DFT results

With DFT-r2SCAN, we obtain for Rb2Pu3O14Se2 (space group No. 2) a heat of formation of -2.19 eV/atom.
With DFT-r2SCAN, we obtain for RbLiMo3O10 (space group Pnma) a heat of formation of -2.20 eV/atom.
With r2SCAN+rVV10, we obtain for CoLu4Cl5 (space group No. 12) a heat of formation of -1.77 eV/atom.
Calculations on CaIn3Sn2 (space group Cmmm) with DFT-r2SCAN yield a heat of formation of -0.17 eV/atom.
Calculations on Ba3ScPu2O9 (space group P3m1) with r2SCAN+U yield a heat of formation of -3.39 eV/atom.
Calculations on CoBaP (space group No. 64) with DFT-r2SCAN yield a heat of formation of -0.84 eV/atom.
Calculations on ThRaP2 (space group No. 166) with r2SCAN+rVV10 yield a heat of formation of -1.48 eV/atom.
With r2SCAN+rVV10, we obtain for ZnLaRbSe3 (space group No. 63) a heat of formation of -1.65 eV/atom.
With r2SCAN+U, we obtain for FrCoTiOF5 (space group Imma) a heat of formation of -3.07 eV/atom.
Calculations on ZnIr4Sc5 (space group No. 123) with DFT-r2SCAN yield a heat of formation of -1.00 eV/atom.
With r2SCAN+U, we obtain for NiCuTl2Cl6 (space group No. 139) a heat of formation of -0.98 eV/atom.
Calculations on Ni3CuZn2 (space group P4/mmm) with DFT-r2SCAN yield a heat of formation of -0.14 eV/atom.
With DFT-r2SCAN, we obtain for AuPtZr4 (space group No. 124) a heat of formation of -0.61 eV/atom.
With DFT-r2SCAN, we obtain for Co2VTi (space group No. 123) a heat of formation of -0.27 eV/atom.
Calculations on Au2AgHf (space group No. 59) with DFT-r2SCAN yield a heat of formation of -0.40 eV/atom.
Calculations on CoY5Se4 (space group No. 87) with DFT-r2SCAN yield a heat of formation of -1.65 eV/atom.
Calculations on Au14CuSi (space group No. 38) with DFT-r2SCAN yield a heat of formation of 0.04 eV/atom.
Calculations on Al16Ir3Sc4 (space group No. 123) with DFT-r2SCAN yield a heat of formation of -0.66 eV/atom.
Calculations on InMgLa2 (space group No. 123) with DFT-r2SCAN yield a heat of formation of -0.40 eV/atom.
Calculations on Li2ScHP2O8 (space group No. 4) with DFT-r2SCAN yield a heat of formation of -2.66 eV/atom.
With DFT-r2SCAN, we obtain for GaPd2Sr2 (space group No. 43) a heat of formation of -0.71 eV/atom.
With DFT-r2SCAN, we obtain for KSb4O6I (space group No. 191) a heat of formation of -1.41 eV/atom.
Calculations on SnZrCa2O6 (space group No. 146) with DFT-r2SCAN yield a heat of formation of -3.03 eV/atom.
With DFT-r2SCAN, we obtain for CuHfSi (space group No. 129) a heat of formation of -0.64 eV/atom.
Calculations on Ac2CuP2O (space group C2/m) with DFT-r2SCAN yield a heat of formation of -1.89 eV/atom.
With r2SCAN+rVV10, we obtain for C6H14N2O10 (space group No. 2) a heat of formation of -0.58 eV/atom.
With r2SCAN+U+rVV10, we obtain for MnMgKCl5 (space group No. 15) a heat of formation of -1.96 eV/atom.
With r2SCAN+rVV10, we obtain for RbFr4P4 (space group No. 8) a heat of formation of -0.49 eV/atom.
Calculations on Pd3CaP2 (space group No. 12) with DFT-r2SCAN yield a heat of formation of -0.85 eV/atom.
Calculations on CuPt2Co (space group No. 65) with DFT-r2SCAN yield a heat of formation of -0.14 eV/atom.
With r2SCAN+rVV10, we obtain for RbSiS3 (space group No. 2) a heat of formation of -1.00 eV/atom.
Calculations on CdTlNaCl4 (space group No. 11) with r2SCAN+rVV10 yield a heat of formation of -1.50 eV/atom.